Simulation summary

r2SCAN+D3(BJ)-ATM predicts that triclinic PdSiGe2P2 (P1) has a N(E) within ~0.4 eV of E_F of 0.101 states/eV per atom.

DFT (LDA) gives monoclinic Pb3S2Te (C2/c) (remark: doubtful) an electron effective mass of 0.13 m0.